{"formula": "FeB-type titanium monosilicide", "case": "(001) surface plane, 9.9 Å slab", "xc": "GGA-PBEsol", "density of states within about 0.2 eV of the Fermi level [states/eV per atom]": 0.842}